DFT results

| Formula | Space group | Functional | Remark | Alloy formation enthalpy from the R$\bar{3}$m parent compounds Bi$_2$Te$_2$S and Bi$_2$Te$_2$O [meV atom⁻¹] |
|---|---|---|---|---|
| Bi$_4$Te$_4$SO | P2/m | B3LYP | doubtful: it includes the strain energy of another functional's geometry | 26.10 |